Simulation summary

## Cd3HgTe4 (Pm), +3% uniaxial strain along [010], other dimensions held
optB88-vdW results
energy relative to the unstrained cell: 4.976 meV/atom
uniaxial stress, positive in tension: 1.381 GPa